When Ni8SbP2 in #12 is calculated with r2SCAN, the spectral extent of optical hyperbolicity is 0.00 eV and the average interband ε₂ between 800 and 2500 nm is 36. We ran r2SCAN on Ba5Pt2Zn5 in C2/m and found that its CIELAB lightness is 77, its CIELAB red-green coordinate a* is 4, its CIELAB b* (+ yellow, − blue) is 9 and its C*ab is 10. We ran r2SCAN on Mg5PdCu4 in P4/mmm and found that its unscreened plasma frequency is 7.64 eV, its √⟨v_F²⟩ is 10.7 ×10⁵ m/s, its ρ·λ is 9.31 ×10⁻¹⁶ Ω m², its ωp,min is 7.29 eV, its maximum plasma frequency is 7.81 eV and its resistivity–mean free path product along the best axis is 8.66 ×10⁻¹⁶ Ω m². When C4H6ClCuN10 in #13 is calculated with r2SCAN + spin-orbit coupling, the VB spin splitting is 0.00 meV, the valence-band linear Rashba/Dresselhaus spin-splitting coefficient is 0.00 eV Å, the spin-orbit-induced spin splitting in the conduction band is 0.00 meV and the spin-splitting coefficient αCB is 0.00 eV Å. When Nd2MoO4(SeO3)2 in #2 is calculated with r2SCAN, the electron density-of-states effective mass is 9.4 m₀, the Nc at 300 K is 7.2e+20 per cm³, the ΔE to next CB is 0.01 eV, the mh is 13 m₀, the effective hole mass for density of states calculations is 11 m₀ and the effective density of states for holes at T = 300 K is 8.6e+20 per cm³. When MgV6O15 in #1 is calculated with r2SCAN+U, the Fermi-level DOS projected onto V 3d orbitals (per eV per V atom) is 0.13 and the Fermi-level DOS projected onto O 2p orbitals (per eV per O atom) is 0.014. We ran r2SCAN on Ca2Pd12P7 in #147 and found that its spectral extent of optical hyperbolicity is 0.00 eV and its average interband ε₂ between 800 and 2500 nm is 36. When Cs2SnSb2S6 in #147 is calculated with r2SCAN+rVV10, the formation energy is -0.8 eV per atom. We ran r2SCAN on Rh2Ir in I4/mmm and found that its CIELAB lightness is 92, its CIELAB red-green coordinate a* is -2, its CIELAB b* (+ yellow, − blue) is 3 and its C*ab is 3. When C22H30CdCl2N10O6S2 in #2 is calculated with r2SCAN+rVV10, the electron band mass is 7.00 m₀. When Fr2NaIrF6 in #225 is calculated with r2SCAN, the electric field gradient Vzz at Fr is 0.00 ×10²¹ V/m², the electric field gradient Vzz at Na is 0.00 ×10²¹ V/m², the electric field gradient Vzz at Ir is 0.00 ×10²¹ V/m², the electric field gradient Vzz at F is 15.8 ×10²¹ V/m² and the asymmetry parameter of the electric field gradient at F is 0.00. When Ba3HfV2O9 in #5 is calculated with r2SCAN+U, the electron density-of-states effective mass is 3.7 m₀, the Nc at 300 K is 1.8e+20 per cm³, the energy difference from the first conduction band to the next with the same spin is 0.04 eV, the mh is 6.0 m₀, the effective hole mass for density of states calculations is 7.3 m₀ and the effective density of states for holes at T = 300 K is 5e+20 per cm³. We ran HSE06 on LuTiF6 in #71 and found that its largest unsigned sphere-projected magnetic moment among titanium sites is 0.73 μB. We ran r2SCAN on Nb5Pt4Cu in #123 and found that its N(EF) with SOC is 0.61 per eV per atom and its cohesive energy Ec including the spin-orbit interaction is 6.16 eV per atom. We ran r2SCAN+U on MnNbO4 in #6 and found that its hole mass along an axis tilted 7° from [10−1] is 1.1 m₀, its b-axis hole effective mass is 2.6 m₀ and its hole mass along an axis tilted 16° from [101] is 5.3 m₀. We ran r2SCAN on Sr5Al2Si2N8 in #60 and found that its average net Bader charge per Sr atom is 1.47 e, its average net Bader charge per Al atom is 2.44 e, its average net Bader charge per Si atom is 3.09 e and its average net Bader charge per N atom is -2.30 e. When Cs3Sm3ZrS8 in #166 is calculated with r2SCAN+rVV10, the average net Bader charge per Cs atom is 0.81 e, the average net Bader charge per Sm atom is 1.95 e, the average net Bader charge per Zr atom is 2.23 e and the average net Bader charge per S atom is -1.31 e. When NbRhB3 in #63 is calculated with r2SCAN, the ε2^inter(3 eV) is 17 and the ε2^inter(5 eV) is 9.7. When MgRu6Ga5 in Immm is calculated with r2SCAN, the total magnetic moment per atom is 0.2 μB per atom. When TiRhPtGa in #119 is calculated with r2SCAN, the unscreened Drude ħω_p is 2.66 eV, the smallest eigenvalue of the unscreened plasma frequency tensor is 1.86 eV, the lowest plasmon energy ħω_pl is 13.85 eV, the solar-weighted absorptance of an optically thick sample is 46 %, the daylight transmittance of a 10 nm film is 15 % and the spectral extent of optical hyperbolicity is 0.00 eV. When Sr2Pd2Ga3 in C2/m is calculated with r2SCAN, the C11 is 84.5 GPa, the C12 is 32.7 GPa, the C13 is 20.7 GPa, the C22 is 90.3 GPa, the C23 is 45.3 GPa and the C33 is 79.7 GPa. When Na4PmTb3S8 in #166 is calculated with r2SCAN shifted to the HSE06 gap, the RI (long-wavelength limit) is 2.23, the ion-clamped dielectric constant is 4.97, the real refractive index (589 nm) is 2.34, the optical birefringence (λ → ∞) is 0.120, the birefringence at a wavelength of 589 nm is 0.149 and the Abbe value is 15. We ran r2SCAN+rVV10 shifted to the HSE06 gap on zinc gallium telluride (ZnGa2Te4) in #111 and found that its refractive index perpendicular to the c axis at 589 nm is 3.46 and its index of refraction along c at a wavelength of 589 nm is 3.50. When Mg3FeCr8O16 in #1 is calculated with r2SCAN+U, the C45 is -0.7 GPa, the C46 is -1.1 GPa and the C56 is 23.0 GPa.